[GGA-PBEsol] orthorhombic CrB(100), 4.3 Å film: electronic DOS in a window of about ±0.2 eV centered on the Fermi energy = 1.073 states/eV per atom
[r2SCAN+D3(BJ)] CaYPd4Al2 (P-6m2), (11-20) surface, 8.6 Å film: electronic DOS in a window of about ±0.2 eV centered on the Fermi energy = 0.492 states/eV per atom
[HSE] Rh3NiAl6 (P3m1): electronic DOS in a window of about ±0.2 eV centered on the Fermi energy = 0.402 states/eV per atom
[r²SCAN] BaTiRhP2 (I-4m2, #119): electronic DOS in a window of about ±0.2 eV centered on the Fermi energy = 0.407 states/eV per atom
[N12] Ti2IrSi2(100) (P4/mbm, #127), 9.1 Å film: electronic DOS in a window of about ±0.2 eV centered on the Fermi energy = 0.571 states/eV per atom
[HSE] GdNi4As2 (P42/mnm), (100) surface, 10.8 Å film: electronic DOS in a window of about ±0.2 eV centered on the Fermi energy = 0.186 states/eV per atom, spin polarization P close to the Fermi level = 44.73 %, largest local magnetic moment (spin contribution) = 7.154 μB
[r²SCAN] Au2Ag3Cu2(110) (Cmmm, #65), 12.0 Å film: electronic DOS in a window of about ±0.2 eV centered on the Fermi energy = 0.269 states/eV per atom
[HSE] Nb3Ge2(100) (P4/mbm, #127), 6.8 Å film: electronic DOS in a window of about ±0.2 eV centered on the Fermi energy = 0.731 states/eV per atom
[HSE] TaMnPt2 (I4/mmm, #139): electronic DOS in a window of about ±0.2 eV centered on the Fermi energy = 0.378 states/eV per atom, spin polarization P close to the Fermi level = -39.35 %, largest local magnetic moment (spin contribution) = 3.924 μB
[DFT-LDA] MgRuIrSn (F-43m), (110) surface, 6.7 Å film: electronic DOS in a window of about ±0.2 eV centered on the Fermi energy = 0.902 states/eV per atom
[r²SCAN] Fe2Sb3 (R-3c, #167): electronic DOS in a window of about ±0.2 eV centered on the Fermi energy = 0.681 states/eV per atom, spin polarization P close to the Fermi level = -33.01 %, largest local magnetic moment (spin contribution) = 1.609 μB
[r²SCAN] Sr3Zn2Sn4, (110)-cut slab, about 9 Å thick (on the ordered crystal's own axes), with Pb for the outermost Sn: electronic DOS in a window of about ±0.2 eV centered on the Fermi energy = 0.487 states/eV per atom
[HSE] Zr2CuSi4 (Cmcm), (001) surface, 3.7 Å film: electronic DOS in a window of about ±0.2 eV centered on the Fermi energy = 0.341 states/eV per atom
[TM] beta-ZrSi(100), 11.2 Å film: electronic DOS in a window of about ±0.2 eV centered on the Fermi energy = 0.666 states/eV per atom
[r²SCAN] Mg2Ir3Sb (P-3m1), (10-10) surface, 7.7 Å film: electronic DOS in a window of about ±0.2 eV centered on the Fermi energy = 0.582 states/eV per atom
[r2SCAN+SOC] Nb2C(010) (Pnma, #62), 4.6 Å film: electronic DOS in a window of about ±0.2 eV centered on the Fermi energy = 0.506 states/eV per atom
[TM] In3Se2 (R-3m, #166): electronic DOS in a window of about ±0.2 eV centered on the Fermi energy = 0.251 states/eV per atom
[r2SCAN+rVV10] Co (R-3m), (0001) surface, 14.7 Å film: electronic DOS in a window of about ±0.2 eV centered on the Fermi energy = 0.794 states/eV per atom, largest local magnetic moment (spin contribution) = 2.130 μB
[GGA-PBEsol] Ni3B(110) (I-4, #82), 11.8 Å film: electronic DOS in a window of about ±0.2 eV centered on the Fermi energy = 0.803 states/eV per atom
[DFT-LDA] SrCa2Zn2Ga2(11-20) (R-3m, #166), 4.5 Å film (remark: doubtful): electronic DOS in a window of about ±0.2 eV centered on the Fermi energy = 0.457 states/eV per atom
[HSE] Ag2H2F5 (Immm, #71): electronic DOS in a window of about ±0.2 eV centered on the Fermi energy = 0.272 states/eV per atom
[GGA-PBEsol] La6Co2N(010) (C2/m, #12), 5.7 Å film: electronic DOS in a window of about ±0.2 eV centered on the Fermi energy = 1.107 states/eV per atom
[r2SCAN+SOC] YZrGe(001) (I4/mmm, #139), 7.9 Å film: electronic DOS in a window of about ±0.2 eV centered on the Fermi energy = 0.967 states/eV per atom
[WC] LaCoSi3(100) (I4mm, #107), 6.2 Å film: electronic DOS in a window of about ±0.2 eV centered on the Fermi energy = 0.513 states/eV per atom
[r²SCAN] Sc6In2N (Fm-3m), (111) surface, 5.1 Å film: electronic DOS in a window of about ±0.2 eV centered on the Fermi energy = 1.360 states/eV per atom
[HSE] CoAgAl2 (P-3m1, #164): electronic DOS in a window of about ±0.2 eV centered on the Fermi energy = 0.206 states/eV per atom, spin polarization P close to the Fermi level = -21.86 %, largest local magnetic moment (spin contribution) = 1.587 μB
[HSE12s] Y2RhZn6 (P-3m1, #164): electronic DOS in a window of about ±0.2 eV centered on the Fermi energy = 0.525 states/eV per atom
[GGA-PBEsol] Nb3Au(110) (P4/mmm, #123), 7.1 Å film: electronic DOS in a window of about ±0.2 eV centered on the Fermi energy = 1.014 states/eV per atom
[r²SCAN] TiVRhGa(110) (F-43m, #216), 10.8 Å film: electronic DOS in a window of about ±0.2 eV centered on the Fermi energy = 0.309 states/eV per atom, spin polarization P close to the Fermi level = 63.69 %, largest local magnetic moment (spin contribution) = 2.431 μB
[GGA-PBEsol] YPd4Sb2(001) (P4_2/mnm, #136), 10.8 Å film: electronic DOS in a window of about ±0.2 eV centered on the Fermi energy = 0.590 states/eV per atom
[HSE] MnFe7(100) (Cmmm, #65), 4.2 Å film: electronic DOS in a window of about ±0.2 eV centered on the Fermi energy = 0.296 states/eV per atom, spin polarization P close to the Fermi level = 16.72 %, largest local magnetic moment (spin contribution) = 4.157 μB
[r2SCAN+SOC] Y5CS5(100) (C2/m, #12), 11.5 Å film: electronic DOS in a window of about ±0.2 eV centered on the Fermi energy = 0.214 states/eV per atom